First-principles data

Y$_{2}$In$_{3}$AlN$_{6}$ (Amm2) was studied in DFT (PBE) (remark: doubtful: it includes the strain energy of another functional's geometry), where its ΔH$_{f}$ equals -0.49 eV per atom.
Tb$_{6}$Zr$_{3}$Cr$_{4}$C (P6$_{3}$/mmc) was studied in DFT (PBE), where its ΔH$_{f}$ equals 0.21 eV per atom.
BaNi$_{4}$In$_{12}$ (Im-3) was studied in DFT (PBE), where its ΔH$_{f}$ equals -0.08 eV per atom.
Within MS2, In$_{3}$P$_{2}$As (C222) (remark: doubtful: it includes the strain energy of another functional's geometry) is found to have a ΔH$_{f}$ of -0.21 eV per atom.
rock-salt tin telluride (Fm-3m) was studied in DFT (PBE), where its ΔH$_{f}$ equals -0.29 eV per atom. In experiments on it, the formation enthalpy is -60.67 kJ/mol.
GdAu2Al (Pnma) was studied in PBE+U, where its ΔH$_{f}$ equals -0.73 eV per atom.
TiTaCSi (R3m) was studied in PET-OMat-S (machine-learned potential), where its ΔH$_{f}$ equals -0.59 eV per atom.
Within SevenNet-0 (machine-learned potential), In$_{4}$PAs$_{3}$ (P3m1) is found to have a ΔH$_{f}$ of -0.22 eV per atom.
In$_{2}$PAs (R3m) was studied in MACE-MPA-0 (machine-learned potential), where its ΔH$_{f}$ equals -0.23 eV per atom.
L10 PtZn (P4/mmm) was studied in DFT (PBEsol), where its ΔH$_{f}$ equals -0.57 eV per atom.
Within TPSS, Ca$_{2}$BiTaO$_{6}$ (Pmm2) (remark: doubtful: it includes the strain energy of another functional's geometry) is found to have a ΔH$_{f}$ of -2.42 eV per atom.
Within rev-vdW-DF2, ZnGe2O3 (P4/nmm) is found to have a ΔH$_{f}$ of -1.17 eV per atom.